Calculated properties

r2SCAN meta-GGA gives Li<sub>2</sub>MgGa (F-43m) a density of 2.62 g cm⁻³, an E<sub>compound</sub> − E<sub>competing</sub> phases of 8 meV atom⁻¹, an E<sub>coh</sub> per atom of 2.18 eV per atom and a DOS at the Fermi level of 0.28 per eV per atom. HSE06 hybrid DFT predicts that Li<sub>2</sub>LaO<sub>2</sub>(OH) (P2<sub>1</sub>/m) has a calculated smallest direct gap of 5.33 eV, a density of 3.82 g cm⁻³ and an E<sub>compound</sub> − E<sub>competing</sub> phases of 44 meV atom⁻¹.